Computed values

1. In12P6As3Bi2Sb (P1): revPBE (remark: doubtful: it includes the strain energy of another functional's geometry) ΔE_mix vs. Cm In4P2AsSb and Cm In4P2AsBi 0.409 meV per atom